formula, space group, case, functional, remark, result
IGZO, R3m, Er_Zn, r2SCAN with HSE06 band edges, a further charge may be stable; this method missed its lab check, most positive stable charge state 1 e; lowest stable defect charge state 0.00 e
ordered Ga0.125Al0.875N, Cm, "C_i, alloy with an ordered atomic arrangement", HSE06 hybrid DFT, a lower state may be missing; this method missed its lab check, most positive stable charge state 4 e; lowest stable defect charge state -2 e
t-zirconium(IV) oxide, -, Ni_Zr, HSE06 hybrid DFT, a further charge may be stable; this method missed its lab check, most positive stable charge state 6 e; lowest stable defect charge state -4 e
tetragonal perovskite barium metatitanate, -, Y_Ti, HSE06 hybrid DFT, the perfect host is probably unstable at 0 K; a further charge may be stable; not checked against measurements, most positive stable charge state 0.00 e; lowest stable defect charge state -1 e
wurtzite CdS, P63mc, P on Cd's site, r2SCAN+rVV10 with HSE06 band edges, a further charge may be stable, most positive stable charge state 3 e; lowest stable defect charge state 1 e
B-ditantalum pentoxide, C2/c, Rh_Ta, r2SCAN with HSE06 band edges, a charge may not be stable; the carriers may be the host's own, most positive stable charge state 4 e
rhombohedral YOF, R-3m, interstitial As, HSE06 hybrid DFT, a lower state may be missing; the guest may have taken a host atom's site; a further charge may be stable; this method missed its lab check, most positive stable charge state 5 e; lowest stable defect charge state -3 e
diarsenic triselenide, C2/m, Ta_i, DD-RSH-CAM, a lower state may be missing; the guest may have taken a host atom's site; a further charge may be stable; this method missed its lab check, most positive stable charge state 3 e
zincblende aluminium antimonide, -, Hf_Al, HSE06 hybrid DFT, this method missed its lab check, most positive stable charge state 1 e; lowest stable defect charge state -1 e
2H-moly disulfide, P6_3/mmc, Mn_Mo, HSE06 hybrid DFT, this method missed its lab check, most positive stable charge state 1 e
trigonal tellurium, -, Ta_i, r2SCAN+rVV10 with HSE06 band edges, a lower state may be missing; a charge may not be stable; this method missed its lab check, most positive stable charge state 3 e; lowest stable defect charge state -1 e
zincblende Ge0.5Si0.5, -, Au_Ge, DD-RSH-CAM, -, most positive stable charge state 1 e
argutite (germanium(IV) oxide), -, S_O, HSE06 hybrid DFT, -, most positive stable charge state 2 e; lowest stable defect charge state 0.00 e
Al7BN8, Cm, "interstitial O, an ordered alloy", HSE06 hybrid DFT, a lower state may be missing; the guest may have taken a host atom's site; this method missed its lab check, most positive stable charge state 2 e
cubic strontium titanium trioxide, -, Ta_Ti, r2SCAN with HSE06 band edges, a further charge may be stable; this method missed its lab check, most positive stable charge state 1 e; lowest stable defect charge state 0.00 e
tetragonal perovskite lead(II) titanate, -, Ga_Pb, r2SCAN with HSE06 band edges, a further charge may be stable; this method missed its lab check, most positive stable charge state 1 e; lowest stable defect charge state -1 e
ceria (ceric oxide), Fm-3m, Si_Ce, r2SCAN with HSE06 band edges, a further charge may be stable, most positive stable charge state 4 e; lowest stable defect charge state 0.00 e
ordered In0.75Al0.25As, P-43m, "Sn_Al, alloy with an ordered atomic arrangement", DD-RSH-CAM, this method missed its lab check, most positive stable charge state 1 e; lowest stable defect charge state 0.00 e
C on S's site beside a vacancy of S in the same plane in free-standing monolayer 2H-WS2, -, -, dielectric-dependent range-separated hybrid r2SCAN, -, maximum stable charge state 1 e; lowest thermodynamically stable charge state -2 e
FeSi-type RuSi, P213, interstitial Ti, HSE06 hybrid DFT, a lower state may be missing; the guest may have taken a host atom's site; a further charge may be stable; a charge may not be stable; this method missed its lab check, most positive stable charge state 2 e
intralayer Ni interstitial in free-standing monolayer 1T-SnS2, -, -, HSE06 hybrid DFT, a further charge may be stable, maximum stable charge state 2 e; lowest thermodynamically stable charge state 0.00 e
zincblende gallium monoarsenide, F-43m, Al_i, r2SCAN with HSE06 band edges, a charge may not be stable; a lower state may be missing, most positive stable charge state 3 e
α-molybdenum(IV) telluride, -, C_Te, HSE06 hybrid DFT, a further charge may be stable, most positive stable charge state 0.00 e; lowest stable defect charge state -1 e
cubic zinc monoselenide, -, Cr_i, r2SCAN with HSE06 band edges, a lower state may be missing; a further charge may be stable, most positive stable charge state 2 e; lowest stable defect charge state 0.00 e